With PBE+D3(BJ), we obtain for tetragonal BaSnF4 (P4/nmm) (+2% strain applied along the [110] axis) a lowest optical phonon at the zone centre (negative if imaginary) of 22.02 cm⁻¹, a mean electronic relative permittivity of 3.158 and a long-wavelength refractive index (mean over directions) of 1.777.

With PET-OMat-S (machine-learned potential), we obtain for cubic B4PN3 (P-43m) a lowest optical phonon at the zone centre (negative if imaginary) of 462.4 cm⁻¹.

With PET-OMat-S (machine-learned potential), we obtain for tetragonal CoCu3AgCd3 (P4mm) (remark: not the ground state) a lowest optical phonon at the zone centre (negative if imaginary) of 63.99 cm⁻¹.

Calculations on orthorhombic AuCdIn8 (C222) with SevenNet-l3i5 (machine-learned potential) yield a lowest optical phonon at the zone centre (negative if imaginary) of 21.28 cm⁻¹.

With PET-OMAD-S (machine-learned potential), we obtain for trigonal Sn3SeTe2 (P-3m1) a lowest optical phonon at the zone centre (negative if imaginary) of 30.15 cm⁻¹.

Calculations on monoclinic TaSbO5 (C2/m) with SevenNet-l3i5 (machine-learned potential) yield a lowest optical phonon at the zone centre (negative if imaginary) of 25.72 cm⁻¹.

Calculations on tetragonal PbTiO3 with WC yield a lowest optical phonon at the zone centre (negative if imaginary) of 78.17 cm⁻¹.

With PBE, we obtain for wurtzite AlN (P63mc) ((0001) biaxial strain, ε = +1%) a lowest optical phonon at the zone centre (negative if imaginary) of 239.3 cm⁻¹ and a mean electronic relative permittivity of 4.590. In experiments on unstrained AlN (P63mc), the electronic permittivity is 4.6.